PET-OMat-S (machine-learned potential) run on Ta3AsP2 (P-6m2) (remark: without LO-TO splitting) finished: highest Γ-point phonon frequency = 396 cm⁻¹
rVV10 run on trigonal SSeTi (P-3m1) finished: DOS within ~0.2 eV of EF = 0.258 states/eV per atom